First-principles data

[r2SCAN] Sr2AgAu2 in Immm: optical reflectivity R at 450 nm = 48 %, optical reflectivity R at 550 nm = 58 %, optical reflectivity R at 633 nm = 62 %, optical reflectivity R at 650 nm = 62 %
[r2SCAN] SrPd₂Al in P6₃/mmc, hexagonal: optical reflectivity R at 450 nm = 39 %, optical reflectivity R at 550 nm = 50 %, optical reflectivity R at 633 nm = 64 %, optical reflectivity R at 650 nm = 66 %
[r2SCAN] CaPd₂Si₂ in P4/nmm, tetragonal: optical reflectivity R at 450 nm = 51 %, optical reflectivity R at 550 nm = 67 %, optical reflectivity R at 633 nm = 72 %, optical reflectivity R at 650 nm = 72 %
[r2SCAN] Er₃Ir₃Ga₈ in Immm, orthorhombic: optical reflectivity R at 450 nm = 48 %, optical reflectivity R at 550 nm = 51 %, optical reflectivity R at 633 nm = 49 %, optical reflectivity R at 650 nm = 49 %
[r2SCAN] BaCu₈Zn₄ in I4/mmm, tetragonal: optical reflectivity R at 450 nm = 58 %, optical reflectivity R at 550 nm = 67 %, optical reflectivity R at 633 nm = 76 %, optical reflectivity R at 650 nm = 76 %
[r2SCAN] MgHf₄N₅ in I4/m, tetragonal: optical reflectivity R at 450 nm = 49 %, optical reflectivity R at 550 nm = 75 %, optical reflectivity R at 633 nm = 80 %, optical reflectivity R at 650 nm = 81 %
[r2SCAN] Nb2Ni9Au in P4/mmm: optical reflectivity R at 450 nm = 65 %, optical reflectivity R at 550 nm = 62 %, optical reflectivity R at 633 nm = 65 %, optical reflectivity R at 650 nm = 65 %
[r2SCAN] CaPtSb in P-6m2: optical reflectivity R at 450 nm = 38 %, optical reflectivity R at 550 nm = 39 %, optical reflectivity R at 633 nm = 36 %, optical reflectivity R at 650 nm = 35 %
[r2SCAN] Y₂Pt₃AuSn₄ in P4̄m2, tetragonal: optical reflectivity R at 450 nm = 45 %, optical reflectivity R at 550 nm = 48 %, optical reflectivity R at 633 nm = 50 %, optical reflectivity R at 650 nm = 49 %
[r2SCAN] Y2Pd8As in P4/mmm: optical reflectivity R at 450 nm = 52 %, optical reflectivity R at 550 nm = 53 %, optical reflectivity R at 633 nm = 55 %, optical reflectivity R at 650 nm = 55 %
[r2SCAN] NbVNiPt in Pmmm, orthorhombic: optical reflectivity R at 450 nm = 55 %, optical reflectivity R at 550 nm = 60 %, optical reflectivity R at 633 nm = 67 %, optical reflectivity R at 650 nm = 67 %
[r2SCAN] CaIrSn5 in P4/mmm: optical reflectivity R at 450 nm = 62 %, optical reflectivity R at 550 nm = 59 %, optical reflectivity R at 633 nm = 60 %, optical reflectivity R at 650 nm = 61 %
[r2SCAN] SrAgSi in P6̄m2, hexagonal: optical reflectivity R at 450 nm = 55 %, optical reflectivity R at 550 nm = 63 %, optical reflectivity R at 633 nm = 56 %, optical reflectivity R at 650 nm = 53 %
[r2SCAN] La₂MgAg₃Al₄ in P4̄m2, tetragonal: optical reflectivity R at 450 nm = 53 %, optical reflectivity R at 550 nm = 51 %, optical reflectivity R at 633 nm = 55 %, optical reflectivity R at 650 nm = 54 %
[r2SCAN] Sr₂Au₃Sn in Imm2, orthorhombic: optical reflectivity R at 450 nm = 48 %, optical reflectivity R at 550 nm = 49 %, optical reflectivity R at 633 nm = 49 %, optical reflectivity R at 650 nm = 51 %
[r2SCAN] Sc₂HfPt₉ in P4/mmm, tetragonal: optical reflectivity R at 450 nm = 60 %, optical reflectivity R at 550 nm = 59 %, optical reflectivity R at 633 nm = 57 %, optical reflectivity R at 650 nm = 55 %
[r2SCAN] TiPt₁₂Zn₃ in P4/mmm, tetragonal: optical reflectivity R at 450 nm = 62 %, optical reflectivity R at 550 nm = 66 %, optical reflectivity R at 633 nm = 66 %, optical reflectivity R at 650 nm = 66 %
[r2SCAN] Pd₃In₂S₂ in R3̄m, rhombohedral: optical reflectivity R at 450 nm = 38 %, optical reflectivity R at 550 nm = 42 %, optical reflectivity R at 633 nm = 44 %, optical reflectivity R at 650 nm = 44 %
[r2SCAN] Rh₃Zn in Cmmm, orthorhombic: optical reflectivity R at 450 nm = 67 %, optical reflectivity R at 550 nm = 75 %, optical reflectivity R at 633 nm = 78 %, optical reflectivity R at 650 nm = 79 %
[r2SCAN] CaLa₂Pd₂ in P4/mbm, tetragonal: optical reflectivity R at 450 nm = 46 %, optical reflectivity R at 550 nm = 53 %, optical reflectivity R at 633 nm = 52 %, optical reflectivity R at 650 nm = 53 %
[r2SCAN] MnFeAl₂ in I4/mmm, tetragonal: optical reflectivity R at 450 nm = 50 %, optical reflectivity R at 550 nm = 52 %, optical reflectivity R at 633 nm = 54 %, optical reflectivity R at 650 nm = 54 %
[r2SCAN] Mg₆IrZn in I4/mmm, tetragonal: optical reflectivity R at 450 nm = 70 %, optical reflectivity R at 550 nm = 70 %, optical reflectivity R at 633 nm = 72 %, optical reflectivity R at 650 nm = 71 %
[r2SCAN] SrYCuSi₃ in Fmmm, orthorhombic: optical reflectivity R at 450 nm = 40 %, optical reflectivity R at 550 nm = 45 %, optical reflectivity R at 633 nm = 45 %, optical reflectivity R at 650 nm = 45 %
[r2SCAN] Zr₄Cu₂S in C2/m, monoclinic: optical reflectivity R at 450 nm = 42 %, optical reflectivity R at 550 nm = 49 %, optical reflectivity R at 633 nm = 54 %, optical reflectivity R at 650 nm = 55 %